Simulation summary

With DFT (r2SCAN), we obtain for HfNb2 intermetallic (space group #139) a plasma frequency of 5.76 eV, an RMS Fermi velocity of 4.33 ×10⁵ m/s, a figure of merit ρ0λ of 6.80 ×10⁻¹⁶ Ω m², an ωp,min of 4.57 eV, a largest principal plasma frequency of 6.28 eV and a ρ0λ along the best axis of 5.85 ×10⁻¹⁶ Ω m².